compound; symmetry; theory; result
Mn2Co5SnB2; P4/mbm; r²SCAN; volume 10.9 Å³ per atom
PrCu2Ge2; I4/mmm; r²SCAN; "states at the Fermi level per eV per atom of its element (Pr 5d) 0.41; states at the Fermi level per eV per atom of its element (Cu 3d) 0.093; states at the Fermi level per eV per atom of its element (Ge 4s) 0.021; states at the Fermi level per eV per atom of its element (Ge 4p) 0.26"
Ag2IrF7; C2/c; r²SCAN; "mean Bader charge (Ag) 0.89 e; mean Bader charge (Ir) 2.39 e; mean Bader charge (F) -0.60 e"
Mn2(PO4)Cl; Pna2_1; r²SCAN+U shifted to the HSE06 gap; "refractive index at 589 nm (along a) 1.75; refractive index at 589 nm (along b) 1.76; refractive index at 589 nm (along c) 1.74"
Ni2RhZn2; C2/m; r²SCAN; "permittivity at 633 nm (ε1) -8.4; permittivity at 633 nm (ε2) 21"
Mg2Rh2Ge; Immm; r²SCAN; "elastic constant (C44) 26.0 GPa; elastic constant (C55) 37.1 GPa; elastic constant (C66) 72.0 GPa"
Pd4In3Al; P4/mmm; r²SCAN; "states at the Fermi level per eV per atom of its element (Pd 4d) 0.20; states at the Fermi level per eV per atom of its element (In 5s) 0.076; states at the Fermi level per eV per atom of its element (In 5p) 0.30; states at the Fermi level per eV per atom of its element (Al 3p) 0.27"
BaGa2(P2O7)2; P-1; r²SCAN shifted to the HSE06 gap; "refractive index at 589 nm (at 34° from c) 1.62; refractive index at 589 nm (at 35° from b) 1.63; refractive index at 589 nm (at 48° from a) 1.64"
Ba3Rh6PtB2; R-3m; r²SCAN; "electrons per atom (filled shells, Ba 5p) 5.9; band centre from the Fermi level (filled shells, Ba 5p) -13.11 eV; electrons per atom (filled shells, Rh 4d) 8.4; band centre from the Fermi level (filled shells, Rh 4d) -2.11 eV; electrons per atom (filled shells, Pt 5d) 9.2; band centre from the Fermi level (filled shells, Pt 5d) -2.78 eV"
BaYPt2; P4/mmm; r²SCAN; "permittivity at 633 nm (ε1) 4.6; permittivity at 633 nm (ε2) 19"
Ca3CmTi4O12; Pm; HSE; theoretical band gap 0.00 eV
Sc3Ag2Zn; P4/mmm; r²SCAN; "shear modulus 38.8 GPa; Young's modulus 101 GPa; Poisson ratio 0.31; density 5.93 g/cm³; hydrostatic bulk modulus 86.6 GPa; universal anisotropy index 1.1"
MgAs2I8; P-1; r²SCAN+rVV10; "mean Bader charge (Mg) 1.68 e; mean Bader charge (As) 0.61 e; mean Bader charge (I) -0.36 e"
Na2Mg2RuH8; Pbam; r²SCAN; "hole mass (along b) 4.1 m_e; hole mass (along c) 4.7 m_e; hole mass (along a) 7.8 m_e"
La5CoGe2; Pbam; r²SCAN; "states at the Fermi level per eV per atom of its element (La 5d) 0.62; states at the Fermi level per eV per atom of its element (La 4f) 0.064; states at the Fermi level per eV per atom of its element (Co 3d) 0.22; states at the Fermi level per eV per atom of its element (Ge 4s) 0.006; states at the Fermi level per eV per atom of its element (Ge 4p) 0.17"
MnFe2; I4/mmm; r²SCAN; "electrons per atom (filled shells, Mn 3d) 5.7; band centre from the Fermi level (filled shells, Mn 3d) -2.62 eV; electrons per atom (filled shells, Fe 3d) 6.8; band centre from the Fermi level (filled shells, Fe 3d) -2.55 eV"
Ni7Ir3; C2/m; r²SCAN; "magnetisation 0.79 T; spin polarisation at Fermi level -56 %"
TlCePdSe3; P21/m; r²SCAN+rVV10; states at Fermi level with spin-orbit coupling 0.29 per eV per atom
Th2In; I4/mcm; r²SCAN; "field gradient Vzz (Th) -37.2 ×10²¹ V/m²; field gradient's asymmetry (Th) 0.38; quadrupole coupling size (Th) 2794 MHz; highest NQR line (Th) 816 MHz; field gradient Vzz (In) 11.1 ×10²¹ V/m²; field gradient's asymmetry (In) 0.00"
Ta3Fe; P4/mmm; r²SCAN; "states at Fermi level with spin-orbit coupling 0.58 per eV per atom; cohesive energy with spin-orbit coupling 6.80 eV/atom"
Co4RuAl5; P4/mmm; r²SCAN; "elastic constant (C11) 310 GPa; elastic constant (C12) 100 GPa; elastic constant (C13) 111 GPa; elastic constant (C33) 349 GPa; elastic constant (C44) 148 GPa; elastic constant (C66) 153 GPa"
Y8GeTe4S3; R-3m; r²SCAN+rVV10; states at Fermi level with spin-orbit coupling 0.41 per eV per atom
YThPt6; P4/mmm; r²SCAN; "electrons per atom (filled shells, Pt 5d) 8.9; band centre from the Fermi level (filled shells, Pt 5d) -3.09 eV"
Sr3FeSbO7; I4mm; r²SCAN+U shifted to the HSE06 gap; "refractive index at long wavelengths 1.95; electronic permittivity 3.81; refractive index at 589 nm 2.00; birefringence at long wavelengths 0.008; birefringence at 589 nm 0.014; onset of direct absorption at 1 per μm 3.54 eV"
LaY3In4; Pmma; r²SCAN; "field gradient Vzz (La) 4.81 ×10²¹ V/m²; field gradient's asymmetry (La) 0.12; quadrupole coupling size (La) 23.9 MHz; highest NQR line (La) 5.12 MHz"
Bi3PS3; P2_1/m; r²SCAN+rVV10; "mean Bader basin volume (Bi) 23.5 Å³; mean Bader basin volume (P) 25.7 Å³; mean Bader basin volume (S) 29.5 Å³"
cubic inverse perovskite Ba3SbN; -; r²SCAN+rVV10; states at Fermi level with spin-orbit coupling 0.03 per eV per atom
monoclinic Ba2BiTaO6; -; r²SCAN shifted to the HSE06 gap + SOC; "onset of direct absorption at 1 per μm 3.05 eV; theoretical onset above band gap 0.09 eV; onset of direct absorption at 10 per μm 3.63 eV; direct absorption at 589 nm 0.00 per μm; efficiency of an ideal solar cell 0.5 μm thick by direct absorption 3.9 %"
Na2LaAcSe4; P2/m; r²SCAN+rVV10; "hole mass (normal to the bc plane) 0.83 m_e; hole mass (along c) 2.1 m_e; hole mass (along b) 2.1 m_e"
ScZrSn2; P2/c; r²SCAN; states at the Fermi level 0.30 per eV per atom
ThZn2; P6/mmm; r²SCAN; "field gradient Vzz (Th) 11.1 ×10²¹ V/m²; field gradient's asymmetry (Th) 0.00; quadrupole coupling size (Th) 831 MHz; highest NQR line (Th) 249 MHz; field gradient Vzz (Zn) 4.91 ×10²¹ V/m²; field gradient's asymmetry (Zn) 0.00"
Zn3Al2Te6; R3; HSE; theoretical band gap 2.53 eV